Task: estimate the r2SCAN result for PbGe₂Si₅ (space group Pmm2) (under uniaxial strain of +2.4% in the [001] direction).
Answer: mean transverse strain -0.684 %

Q: What does HSE06+D3 give for Ga₂TeS (space group R3m) (under uniaxial strain of -1% in the [11̄00] direction)?
A: The mean transverse strain is 0.236 %.